- Li2SnTeO6 (Pnn2, no. 34): r2SCAN mass density 5.42 g/cc, energy above the lowest-energy combination of other phases -12 meV per atom, cohesive energy (E_coh) 4.31 eV per atom
- Sm3BiO6 (Ia-3, no. 206): r2SCAN+rVV10 (remark: 4f moments left out) magnetic moment 0.00 μB/atom
- Rb2HgSnTe4 (I-42m, no. 121): r2SCAN+rVV10 minimum anti-site pair energy 0.54 eV
- Mn6AlGe (P4/mmm, no. 123): r2SCAN+rVV10 mass density 6.89 g/cc, energy above the lowest-energy combination of other phases -18 meV per atom, cohesive energy (E_coh) 3.77 eV per atom, DOS(EF) 0.47 per eV per atom
- Y10C3Sb4 (I4/mmm, no. 139): r2SCAN E_f -0.86 eV per atom
- CuCd2GaTe4 (I-4, no. 82), neutral Te vacancy, Te-rich: r2SCAN formation energy 2.65 eV
- RbNaCdO2 (C2/c): r2SCAN+rVV10 magnetic moment 0.00 μB/atom
- manganese tantalate (MnTa2O6) (P42/mnm, no. 136): r2SCAN mass density 8.05 g/cc, energy above the lowest-energy combination of other phases 8 meV per atom, cohesive energy (E_coh) 6.91 eV per atom [measured: MnTa2O6 (columbite, Pbcn): density 8.02 g/cm³ (X-ray density)]
- Ti2Sn3O10 (P-421m, no. 113): HSE06 magnetic moment 0.00 μB/atom
- Mg16Sn8Ge8BiP31 (P1, no. 1), (1-10) face: r2SCAN E_surf 0.77 J/m2
- triclinic silver dimolybdate: r2SCAN mass density 5.90 g/cc, energy above the lowest-energy combination of other phases 0 meV per atom, cohesive energy (E_coh) 4.95 eV per atom
- In2Bi (P63/mmc, no. 194): PBEsol bulk elastic modulus 44 GPa
- orthorhombic bismuth selenide (Pnma, no. 62): r2SCAN+rVV10 magnetic moment 0.00 μB/atom
- C6H4B2O4 (Pbca): HSE06 theoretical band gap 4.80 eV
- SrErAgSe3 (Cmcm): r2SCAN+rVV10 average volume per atom 24.9 Å3/atom
- AgTa2Te4 (Pm, no. 6): r2SCAN average volume per atom 26.2 Å3/atom